According to r2SCAN on HSE06 geometries, tantalum substituting for hafnium next to indium substituting for hafnium (Ta_Hf–In_Hf) in monoclinic hafnium(IV) oxide in #14 (charge +1, spin 1/2, about C1 symmetry, nucleus: Hf with 7 O at 2.04 to 2.23 Å, 2.23 Å from the atom with the most spin) (remark: the isotropic part lacks core polarization) has a ¹⁷⁷Hf isotropic hyperfine parameter a_iso of -14.3 MHz and a ¹⁷⁷Hf dipolar HFC A_dip (A∥ = A_iso + 2A_dip) of -0.63 MHz.